Simulation summary

formula	system	method	computed min. direct gap [eV]
WS<sub>2</sub> (tungsten disulfide)	isolated sheet	PBE	1.995